First-principles data

Formula  Space group  Theory  Result
K<sub>2</sub>Na(IO<sub>3</sub>)<sub>3</sub>  P3c1, no. 158  DFT-r2SCAN  high-frequency relative permittivity 3.22; lowest zone-center optical phonon frequency 38 cm^-1; maximum phonon frequency ω<sub>max</sub> at Γ (with NAC) 815 cm^-1; mean polar phonon frequency 102 cm^-1
ZrF<sub>4</sub>  P2<sub>1</sub>/c, no. 14  DFT-r2SCAN  high-frequency relative permittivity 2.71; lowest zone-center optical phonon frequency 101 cm^-1; maximum phonon frequency ω<sub>max</sub> at Γ (with NAC) 666 cm^-1; mean polar phonon frequency 244 cm^-1
SnCuTb3Se7  P63, No. 173  DFT-r2SCAN  high-frequency relative permittivity 8.46; lowest optical phonon frequency 29 cm^-1; maximum phonon frequency ω<sub>max</sub> at Γ (with NAC) 265 cm^-1; refractive index for light polarised along the slowest principal axis 2.91; average Sn BEC 3.16 e
Ba2Nb3VO12  P1  DFT-r2SCAN  high-frequency relative permittivity 4.81; lowest zone-center optical phonon frequency 57 cm^-1; maximum phonon frequency ω<sub>max</sub> at Γ (with NAC) 928 cm^-1; mean polar phonon frequency 103 cm^-1
PmTaO<sub>4</sub>  P2/c, no. 13  DFT-r2SCAN  high-frequency relative permittivity 4.32; lowest zone-center optical phonon frequency 109 cm^-1; maximum phonon frequency ω<sub>max</sub> at Γ (with NAC) 828 cm^-1; mean polar phonon frequency 233 cm^-1
NaIn<sub>2</sub>AlF<sub>6</sub>  Fm-3m, no. 225  DFT-HSE06  high-frequency relative permittivity 3.01; lowest zone-center optical phonon frequency 38 cm^-1; maximum phonon frequency ω<sub>max</sub> at Γ (with NAC) 593 cm^-1
Mg<sub>2</sub>WRe<sub>2</sub>O<sub>12</sub>  Pbcn, no. 60  DFT-r2SCAN  high-frequency relative permittivity 2.59; lowest zone-center optical phonon frequency 34 cm^-1; maximum phonon frequency ω<sub>max</sub> at Γ (with NAC) 1042 cm^-1
CdSnGeS<sub>4</sub>  I-4, no. 82  DFT-r2SCAN  high-frequency relative permittivity 8.57
defect chalcopyrite HgAl<sub>2</sub>S<sub>4</sub>  -  DFT-r2SCAN  high-frequency relative permittivity 5.27; lowest zone-center optical phonon frequency 61 cm^-1; maximum phonon frequency ω<sub>max</sub> at Γ (with NAC) 495 cm^-1; mean polar phonon frequency 89 cm^-1
pekovite (SrSi<sub>2</sub>B<sub>2</sub>O<sub>8</sub>)  -  DFT-r2SCAN  high-frequency relative permittivity 2.69
CaRe<sub>2</sub>O<sub>8</sub>  P-3m1, no. 164  DFT-r2SCAN  high-frequency relative permittivity 2.52; lowest zone-center optical phonon frequency 17 cm^-1; maximum phonon frequency ω<sub>max</sub> at Γ (with NAC) 1036 cm^-1
BiTaO4  P2/c  DFT-HSE06  high-frequency relative permittivity 5.35; lowest zone-center optical phonon frequency 47 cm^-1; maximum phonon frequency ω<sub>max</sub> at Γ (with NAC) 794 cm^-1